DFT-HSE06 predicts that MgRh₆As₄ (P6̄m2) (structure optimized with r2SCAN) has a product ρλ of resistivity and mean free path (constant mean free path, along a) of 25.1 ×10⁻¹⁶ Ω m², a product ρλ of resistivity and mean free path (constant mean free path, along c) of 23.0 ×10⁻¹⁶ Ω m² and a product ρλ of resistivity and mean free path (constant mean free path, from the conductivity's mean over directions) of 24.4 ×10⁻¹⁶ Ω m². DFT-r2SCAN predicts that Sc₂Ir₅SiB₂ (P4/mbm) (structure optimized with r2SCAN) has a product ρλ of resistivity and mean free path (constant mean free path, along a) of 62.8 ×10⁻¹⁶ Ω m², a product ρλ of resistivity and mean free path (constant mean free path, along c) of 9.89 ×10⁻¹⁶ Ω m² and a product ρλ of resistivity and mean free path (constant mean free path, from the conductivity's mean over directions) of 22.6 ×10⁻¹⁶ Ω m². DFT-PBEsol gives NaPd₃O₄ (Pm3̄n) (structure optimized with r2SCAN) a product ρλ of resistivity and mean free path (constant mean free path) of 20.3 ×10⁻¹⁶ Ω m². DFT-HSE06 gives hexagonal Laves phase MoBe₂ (structure optimized with r2SCAN) a product ρλ of resistivity and mean free path (constant mean free path, along a) of 19.5 ×10⁻¹⁶ Ω m², a product ρλ of resistivity and mean free path (constant mean free path, along c) of 12.3 ×10⁻¹⁶ Ω m² and a product ρλ of resistivity and mean free path (constant mean free path, from the conductivity's mean over directions) of 16.3 ×10⁻¹⁶ Ω m². LAK predicts that CaNiGe (P4/nmm) (r2SCAN structure) has a product ρλ of resistivity and mean free path (constant mean free path, along a) of 9.28 ×10⁻¹⁶ Ω m², a product ρλ of resistivity and mean free path (constant mean free path, along c) of 29.5 ×10⁻¹⁶ Ω m² and a product ρλ of resistivity and mean free path (constant mean free path, from the conductivity's mean over directions) of 12.0 ×10⁻¹⁶ Ω m². LAK predicts that Ni5Ga3Sn2 (Cmcm) (r2SCAN structure, axes a < c < b) has a product ρλ of resistivity and mean free path (constant mean free path, along a) of 9.16 ×10⁻¹⁶ Ω m², a product ρλ of resistivity and mean free path (constant mean free path, along b) of 15.8 ×10⁻¹⁶ Ω m², a product ρλ of resistivity and mean free path (constant mean free path, along c) of 19.2 ×10⁻¹⁶ Ω m² and a product ρλ of resistivity and mean free path (constant mean free path, from the conductivity's mean over directions) of 13.4 ×10⁻¹⁶ Ω m². DFT-r2SCAN gives SrTl (Pm3̄m) (structure optimized with r2SCAN) a product ρλ of resistivity and mean free path (constant mean free path) of 13.7 ×10⁻¹⁶ Ω m². DFT-PBEsol gives ZrCuSi (Pnma) (r2SCAN structure, axes b < a < c) a product ρλ of resistivity and mean free path (constant mean free path, along a) of 13.7 ×10⁻¹⁶ Ω m², a product ρλ of resistivity and mean free path (constant mean free path, along b) of 24.7 ×10⁻¹⁶ Ω m², a product ρλ of resistivity and mean free path (constant mean free path, along c) of 24.2 ×10⁻¹⁶ Ω m² and a product ρλ of resistivity and mean free path (constant mean free path, from the conductivity's mean over directions) of 19.3 ×10⁻¹⁶ Ω m². DFT-PBEsol gives LaPdSb₂ (P4/nmm) (structure optimized with r2SCAN) (remark: without dispersion, so weakly bound layers or chains may lie too far apart) a product ρλ of resistivity and mean free path (constant mean free path, along a) of 13.2 ×10⁻¹⁶ Ω m², a product ρλ of resistivity and mean free path (constant mean free path, along c) of 49.6 ×10⁻¹⁶ Ω m² and a product ρλ of resistivity and mean free path (constant mean free path, from the conductivity's mean over directions) of 17.5 ×10⁻¹⁶ Ω m². DFT-HSE06 predicts that Bi₅Cu₄S₁₀ (C2/m) (r2SCAN-optimized geometry with lattice parameters b < c < a) has a product ρλ of resistivity and mean free path (constant mean free path, from the conductivity's mean over directions) of 69.8 ×10⁻¹⁶ Ω m². r²SCAN+SOC predicts that TiNiSi-type LaPtSn (Pnma) (r2SCAN structure, axes b < a < c) has a product ρλ of resistivity and mean free path (constant mean free path, along a) of 34.5 ×10⁻¹⁶ Ω m², a product ρλ of resistivity and mean free path (constant mean free path, along b) of 13.2 ×10⁻¹⁶ Ω m², a product ρλ of resistivity and mean free path (constant mean free path, along c) of 33.9 ×10⁻¹⁶ Ω m² and a product ρλ of resistivity and mean free path (constant mean free path, from the conductivity's mean over directions) of 22.4 ×10⁻¹⁶ Ω m². r²SCAN+SOC gives LaAuSn (P6₃mc) (structure optimized with r2SCAN) (remark: its Fermi surface is small, so slight doping could change this greatly) a product ρλ of resistivity and mean free path (constant mean free path, along a) of 232 ×10⁻¹⁶ Ω m², a product ρλ of resistivity and mean free path (constant mean free path, along c) of 415 ×10⁻¹⁶ Ω m² and a product ρλ of resistivity and mean free path (constant mean free path, from the conductivity's mean over directions) of 272 ×10⁻¹⁶ Ω m². LAK gives half-Heusler MgPdSb (F-43m) (remark: not checked against measurements) a product ρλ of resistivity and mean free path (constant mean free path) of 11.4 ×10⁻¹⁶ Ω m². RPBE gives PdCd (P4/mmm) (remark: not checked against measurements) a product ρλ of resistivity and mean free path (constant mean free path, along a) of 15.1 ×10⁻¹⁶ Ω m², a product ρλ of resistivity and mean free path (constant mean free path, along c) of 8.96 ×10⁻¹⁶ Ω m² and a product ρλ of resistivity and mean free path (constant mean free path, averaged over directions) of 12.3 ×10⁻¹⁶ Ω m². DFT-HSE06 gives ScAu₂In (Fm3̄m) (structure optimized with r2SCAN) a product ρλ of resistivity and mean free path (constant mean free path) of 11.8 ×10⁻¹⁶ Ω m². r²SCAN+SOC gives SrAu₂Al₂ (P4/nmm) (structure optimized with r2SCAN) a product ρλ of resistivity and mean free path (constant mean free path, along a) of 11.5 ×10⁻¹⁶ Ω m², a product ρλ of resistivity and mean free path (constant mean free path, along c) of 39.5 ×10⁻¹⁶ Ω m² and a product ρλ of resistivity and mean free path (constant mean free path, from the conductivity's mean over directions) of 15.1 ×10⁻¹⁶ Ω m². DFT-HSE06 gives Nb₇Ru₆B₈ (P6/m) (structure optimized with r2SCAN) a product ρλ of resistivity and mean free path (constant mean free path, along a) of 49.2 ×10⁻¹⁶ Ω m², a product ρλ of resistivity and mean free path (constant mean free path, along c) of 12.2 ×10⁻¹⁶ Ω m² and a product ρλ of resistivity and mean free path (constant mean free path, from the conductivity's mean over directions) of 24.5 ×10⁻¹⁶ Ω m². r²SCAN+SOC gives fcc Ir (Fm3̄m) (remark: not checked against measurements) a product ρλ of resistivity and mean free path (constant mean free path) of 3.95 ×10⁻¹⁶ Ω m². r²SCAN+SOC gives AlB2-type CaGa₂ (P6/mmm) (structure optimized with r2SCAN) (remark: the lattice has imaginary phonons at 295 K in one or more functionals) a product ρλ of resistivity and mean free path (constant mean free path, along a) of 16.6 ×10⁻¹⁶ Ω m², a product ρλ of resistivity and mean free path (constant mean free path, along c) of 15.9 ×10⁻¹⁶ Ω m² and a product ρλ of resistivity and mean free path (constant mean free path, from the conductivity's mean over directions) of 16.3 ×10⁻¹⁶ Ω m². DFT-HSE06 predicts that ZrIrSn (P6̄2c) (structure optimized with r2SCAN) has a product ρλ of resistivity and mean free path (constant mean free path, along a) of 78.9 ×10⁻¹⁶ Ω m², a product ρλ of resistivity and mean free path (constant mean free path, along c) of 20.1 ×10⁻¹⁶ Ω m² and a product ρλ of resistivity and mean free path (constant mean free path, from the conductivity's mean over directions) of 40.0 ×10⁻¹⁶ Ω m². LAK predicts that C15 HfW2 (Fd-3m) (r2SCAN structure) has a product ρλ of resistivity and mean free path (constant mean free path) of 17.5 ×10⁻¹⁶ Ω m². DFT-HSE06 predicts that ZrTiAs (I4/mmm) (r2SCAN structure) has a product ρλ of resistivity and mean free path (constant mean free path, along a) of 12.5 ×10⁻¹⁶ Ω m², a product ρλ of resistivity and mean free path (constant mean free path, along c) of 41.9 ×10⁻¹⁶ Ω m² and a product ρλ of resistivity and mean free path (constant mean free path, from the conductivity's mean over directions) of 16.3 ×10⁻¹⁶ Ω m². DFT-HSE06 predicts that hcp Ca (structure optimized with r2SCAN) has a product ρλ of resistivity and mean free path (constant mean free path, along a) of 15.1 ×10⁻¹⁶ Ω m², a product ρλ of resistivity and mean free path (constant mean free path, along c) of 13.1 ×10⁻¹⁶ Ω m² and a product ρλ of resistivity and mean free path (constant mean free path, from the conductivity's mean over directions) of 14.4 ×10⁻¹⁶ Ω m². LAK gives KCu4S3 (P4/mmm) (r2SCAN structure) a product ρλ of resistivity and mean free path (constant mean free path, along a) of 21.8 ×10⁻¹⁶ Ω m², a product ρλ of resistivity and mean free path (constant mean free path, along c) of 104 ×10⁻¹⁶ Ω m² and a product ρλ of resistivity and mean free path (constant mean free path, from the conductivity's mean over directions) of 29.6 ×10⁻¹⁶ Ω m².